MoTi (Fd3̄m) by PBE → volume per atom 16.0 Å3/atom